Calculated properties

When the reaction AlHMe2 → AlC2H6* + H* (AlHMe2 = hydridodimethylaluminium) on a-SiO2 with an OH site density of 4.1 sites/nm² (lateral cell area: 1.45 nm²) is calculated with ωB97M-V//r2SCAN+rVV10 (remark: not checked against measurements; one patch of a glass that a learned potential made; the slab has a lower form), the energy change of reaction from isolated reactants to adsorbed products is -2.20 eV.
We ran transition-state theory on optB88-vdW//r2SCAN+rVV10 on the reaction [C4H9S]* + MoO2Cl2 → Cl* + [C4H9S]MoO2Cl at a full inhibitor layer of butanethiol (bound by BuSH + F* → C4H9S* + HF; 4.2 per nm²), less one molecule per cell, on amorphous HfO2 with 6.7 F per nm² (1.19 nm² cell, gas at 10 Pa) (remark: not checked against measurements; one patch of a glass that a learned potential made; other bonds change too; the slab has a lower form; with estimated vibrations) and found that its E_A (Arrhenius) for volatile product desorption at 400 °C is 1.23 eV and its log10[k_des(product) (s⁻¹)] at 400 °C is 10.4.
When the reaction Hf(MeCp)2Me(OMe) → C14H19HfO* + H* (by C-H scission; Hf(MeCp)2Me(OMe) = methoxo(methyl)bis(methylcyclopentadienyl)hafnium) on Ru(0001), with a full layer of H in fcc hollows (1.01 nm² cell) is calculated with r2SCAN+rVV10 (remark: not checked against measurements), the reaction energy from the separated reactants to the adsorbed products, with the surface annealed is 0.28 eV.
When HfCl4 adsorbed on a full inhibitor layer of octylphosphonic acid (bound by OctPO3H2 → PC8H18O3* + ½ H2; 5.4 per nm²), less one molecule per cell, on bare (110) face of tungsten (1.48 nm² supercell, gas pressure 10 Pa) is calculated with transition-state theory on rev-vdW-DF2//r2SCAN+rVV10 (remark: not checked against measurements; the reference layer relaxed to a lower form; with estimated vibrations), the base-10 logarithm of the equilibrium fractional coverage of the intact adsorbate at 250 °C, without reactions is -10.1.
We ran rev-vdW-DF2//r2SCAN+rVV10 on the reaction [C2H5S]* + Ru(tmm)(CO)3 → [C2H5S]Ru(tmm)(CO)2* + CO (Ru(tmm)(CO)3 = tricarbonyl(trimethylenemethane)ruthenium) at a full inhibitor layer of diethyl sulfide (bound by Et2S → C2H5S* + C2H5*; 2.2 per nm²) on clean TiN(100) (lateral cell area: 1.78 nm²) (remark: not checked against measurements; a higher saddle may lie on the way; an unconfirmed saddle) and found that its transition-state energy relative to the separated reactants is 1.01 eV.
When the reaction Ru(chd)(CO)3 → Ru(CO)3* + chd* (Ru(chd)(CO)3 = tricarbonyl(1,3-cyclohexadiene)ruthenium) at a full inhibitor layer of 3-hexyne (bound by hexyne → C6H9* + ½ H2; 2.7 per nm²), less one molecule per cell, on bare Cu(111) (1.48 nm² cell) is calculated with optB88-vdW//r2SCAN+rVV10 (remark: not checked against measurements; the inhibitors move aside, over an unknown barrier), the energy change of reaction from isolated reactants to adsorbed products is -1.00 eV.
We ran transition-state theory on rev-vdW-DF2//r2SCAN+rVV10 on the reaction HfCp(NMe2)3 → C11H22HfN3* + H* (by C-H scission, on the surface's metal atoms; HfCp(NMe2)3 = (cyclopentadienyl)tris(dimethylamido)hafnium) on Mo(110) with a (2×1) array of threefold-coordinated O adatoms at a coverage of 0.5 ML (1.12 nm² supercell, gas pressure 10 Pa) (remark: this method missed its lab check on sticking probabilities; a lower path may exist; other bonds change too; with estimated vibrations) and found that its lg(k_rev/s⁻¹), T = 250 °C is -1.5 and its log10 of the reactive uptake coefficient at 250 °C is -0.7.